DFT results

formula, system, functional, mean travel of the anions relative to the cations [Å], effective charge of an anion over its travel [e]
polar orthorhombic (Pca21) HfO2 with Al on 12.5% of the cation sites and Mo on 6.25% of the cation sites, "stress-free, one quasi-random Hf26Al4Mo2O64 cell, uniform polarization reversal with oxygen crossing the cation planes, through Pbcm", r2SCAN+rVV10, 0.818, -2.04
"o-Hf₀.₅Zr₀.₅O₂ (Pca2₁, polar) with 1.56% of O sites vacant and uncompensated", "(111) film at 0% biaxial strain, one quasi-random Hf16Zr16O63 cell, uniform polarization reversal with oxygen crossing the cation planes, through Pbcm", r2SCAN+rVV10, 0.692, -2.03